First-principles data

Compound; Symmetry; System; Method; Remark; Result; experiment
AlB3N4; Amm2; 0.5 GPa; GFN1-xTB (tight binding); doubtful: it relaxed to a cell whose proportions differ from the given one's by over 8%; hole mass (harmonic mean over directions) 1.435 m_e; -
RuRhCo2; P3m1; -; vdW-DF-cx; doubtful: it includes the strain energy of another functional's geometry; formation energy 0.1 eV per atom; -
Fe; Fm-3m; -; SCAN; doubtful; "density of states within about 0.2 eV of the Fermi level 1.545 states/eV per atom; mean Fermi velocity 3.829 10⁵ m/s; shear modulus (Hill average) 215.6 GPa; Young's modulus (Hill average) 537.0 GPa; elastic constant C11 510.4 GPa; elastic constant C12 272.2 GPa"; "Fe (Im-3m): Young's modulus 211.4 GPa (293 K, soft iron); Fe (bcc, Im-3m): shear modulus 81.6 GPa"
Ca3PF3; Pm-3m; -; PBE; -; hole mass (harmonic mean over directions) 0.481 m_e; -
KLiZrN2; P-4m2; -; PET-OMat-S (machine-learned potential); -; volume 18 Å³ per atom; -
SmS; Fm-3m; -2% uniaxial strain parallel to [110]; PBEsol; -; "density of states within about 0.2 eV of the Fermi level 4.000 states/eV per atom; mean Fermi velocity 0.537 10⁵ m/s; spin polarisation near the Fermi level 95.56 %; largest spin moment on one atom 5.460 μB; energy relative to the unstrained cell 2.809 meV/atom; uniaxial stress, positive in tension -1.894 GPa"; -
PtPdNi2Si4; Pm; -; r²SCAN; -; density of states within about 0.2 eV of the Fermi level 0.269 states/eV per atom; -
zinc blende Si0.5Sn0.5; -; -; PBE; doubtful: it includes the strain energy of another functional's geometry; formation energy 0.2 eV per atom; -
CoSi; Fm-3m; -; r²SCAN; -; "density of states within about 0.2 eV of the Fermi level 0.648 states/eV per atom; mean Fermi velocity 4.949 10⁵ m/s; energy relative to the P213 structure 792.4 meV/atom"; -
V3ZnO6; Cmmm; -; r²SCAN; -; magnetic moment 0.4 μB per atom; -
In3P2As; Imm2; -; PBEsol; without LO-TO splitting; highest zone-center phonon 322 cm⁻¹; -
NaAgHgO2; I4mm; 7.5 GPa; MACE-MPA-0 (machine-learned potential); -; volume 15 Å³ per atom; -
ordered W0.5Mo0.5S2; R3m; -; PBE+D3(BJ); -; volume 17 Å³ per atom; -
WNb2VO8; Pm; -; PBEsol; -; mean distance from the Nb site to its 6 nearest neighbours 2.033 Å; -
ordered Na0.5Li0.5S; P-6m2; -; MS2; -; theoretical band gap 1.8 eV; -
HfWN2; P-6m2; -; PBEsol; without LO-TO splitting; highest zone-center phonon 586 cm⁻¹; -